Simulation summary

[MACE-MPA-0 (machine-learned potential)] Ta2NbWRu2 [Cmmm]: Hill-averaged shear modulus G_H = 88.88 GPa, Young's modulus E in the Hill approximation = 238.1 GPa, Poisson's ratio (Voigt–Reuss–Hill average) = 0.340, polycrystalline longitudinal elastic wave velocity v_l = 5.066 km s⁻¹, transverse sound velocity v_t of the polycrystalline aggregate = 2.496 km s⁻¹, elastic-constant Debye temperature T_D = 329.0 K
[PBE0-1/3] LiCuIn2Te2Se2 [Fmm2]: Hill-averaged shear modulus G_H = 18.79 GPa, Young's modulus E in the Hill approximation = 49.00 GPa, maximum phonon frequency at Γ (simulation cell) = 343.2 1/cm, enthalpy of mixing ΔH_mix from the I-42m end members LiCuIn2Te4 and LiCuIn2Se4 = 16.02 meV atom⁻¹, Poisson's ratio (Voigt–Reuss–Hill average) = 0.304, polycrystalline longitudinal elastic wave velocity v_l = 3.562 km s⁻¹
[MACE-MPA-0 (machine-learned potential)] Cs2RbIrCl6 [Fm-3m, cubic]: Hill-averaged shear modulus G_H = 7.31 GPa, Young's modulus E in the Hill approximation = 18.96 GPa, c11 = 37.82 GPa, c12 = 4.40 GPa, c44 = 3.88 GPa, Poisson's ratio (Voigt–Reuss–Hill average) = 0.297
[PET-MAD-S 1.6 (machine-learned potential)] Sr6STeSe4 [C2/m, monoclinic]: Hill-averaged shear modulus G_H = 28.64 GPa, Young's modulus E in the Hill approximation = 70.52 GPa, Poisson's ratio (Voigt–Reuss–Hill average) = 0.231, polycrystalline longitudinal elastic wave velocity v_l = 4.302 km s⁻¹, transverse sound velocity v_t of the polycrystalline aggregate = 2.544 km s⁻¹, elastic-constant Debye temperature T_D = 266.2 K
[PBEsol] CoIrSb2Te2 [P21]: Hill-averaged shear modulus G_H = 80.72 GPa, Young's modulus E in the Hill approximation = 198.7 GPa, maximum phonon frequency at Γ (simulation cell) = 252.7 1/cm, enthalpy of mixing ΔH_mix from the P213 end members IrSbTe and CoSbTe = 10.09 meV atom⁻¹, Poisson's ratio (Voigt–Reuss–Hill average) = 0.231, polycrystalline longitudinal elastic wave velocity v_l = 4.805 km s⁻¹
[PET-MAD-S 1.6 (machine-learned potential)] RbLi2H3 [Immm, orthorhombic]: Hill-averaged shear modulus G_H = 23.20 GPa, Young's modulus E in the Hill approximation = 52.58 GPa, Poisson's ratio (Voigt–Reuss–Hill average) = 0.133
[MACE-MPA-0 (machine-learned potential)] YGa3Al2 [P-3m1, trigonal]: Hill-averaged shear modulus G_H = 22.93 GPa, Young's modulus E in the Hill approximation = 62.31 GPa, c11 = 113.0 GPa, c12 = 71.29 GPa, c13 = 50.86 GPa, c33 = 96.56 GPa
[PET-OMAD-S (machine-learned potential)] ordered Hg0.4Zn0.6S0.4Se0.6 [R3m, rhombohedral]: Hill-averaged shear modulus G_H = 21.41 GPa, Young's modulus E in the Hill approximation = 57.41 GPa, c11 = 89.63 GPa, c12 = 42.00 GPa, c13 = 42.01 GPa, c33 = 111.6 GPa
[PET-MAD-S 1.6 (machine-learned potential)] Ba2In [I4/mcm, tetragonal]: Hill-averaged shear modulus G_H = 8.98 GPa, Young's modulus E in the Hill approximation = 22.57 GPa, c11 = 27.62 GPa, c12 = 15.61 GPa, c13 = 8.66 GPa, c33 = 21.30 GPa
[MACE-MPA-0 (machine-learned potential)] Ba3Sc2ZrS5O4 [P1]: Hill-averaged shear modulus G_H = 31.30 GPa, Young's modulus E in the Hill approximation = 78.29 GPa, maximum phonon frequency at Γ (simulation cell) = 653.8 1/cm, Poisson's ratio (Voigt–Reuss–Hill average) = 0.251, polycrystalline longitudinal elastic wave velocity v_l = 4.669 km s⁻¹, transverse sound velocity v_t of the polycrystalline aggregate = 2.693 km s⁻¹
[PET-OMat-S (machine-learned potential)] CoNi3Cu2In2 [Fmmm, orthorhombic]: Hill-averaged shear modulus G_H = 60.73 GPa, Young's modulus E in the Hill approximation = 159.7 GPa, maximum phonon frequency at Γ (simulation cell) = 260.0 1/cm, Poisson's ratio (Voigt–Reuss–Hill average) = 0.315, polycrystalline longitudinal elastic wave velocity v_l = 4.933 km s⁻¹, transverse sound velocity v_t of the polycrystalline aggregate = 2.564 km s⁻¹
[r2SCAN] SrCaCu2As2 [P-3m1]: Hill-averaged shear modulus G_H = 47.80 GPa, Young's modulus E in the Hill approximation = 116.0 GPa, c11 = 165.4 GPa, c12 = 41.71 GPa, c13 = 31.28 GPa, c33 = 92.99 GPa
[SevenNet-l3i5 (machine-learned potential)] NaGaSi [P63/mmc, hexagonal]: Hill-averaged shear modulus G_H = 15.40 GPa, Young's modulus E in the Hill approximation = 40.85 GPa, c11 = 113.7 GPa, c12 = 52.99 GPa, c13 = 13.47 GPa, c33 = 37.38 GPa
[SevenNet-l3i5 (machine-learned potential)] Cs3KAuI2Cl [Pm, monoclinic]: Hill-averaged shear modulus G_H = 3.48 GPa, Young's modulus E in the Hill approximation = 9.24 GPa, Poisson's ratio (Voigt–Reuss–Hill average) = 0.329, polycrystalline longitudinal elastic wave velocity v_l = 1.887 km s⁻¹, transverse sound velocity v_t of the polycrystalline aggregate = 0.952 km s⁻¹, elastic-constant Debye temperature T_D = 86.26 K
[PET-OMAD-S (machine-learned potential)] TaTi3Ge2 [I4mm, tetragonal]: Hill-averaged shear modulus G_H = 54.85 GPa, Young's modulus E in the Hill approximation = 146.1 GPa, c11 = 177.6 GPa, c12 = 143.7 GPa, c13 = 98.46 GPa, c33 = 275.0 GPa
[PET-OMAD-S+D3(BJ) (machine-learned potential)] AuPSeS [P1]: Hill-averaged shear modulus G_H = 15.29 GPa, Young's modulus E in the Hill approximation = 40.39 GPa, maximum phonon frequency at Γ (simulation cell) = 513.8 1/cm, Poisson's ratio (Voigt–Reuss–Hill average) = 0.320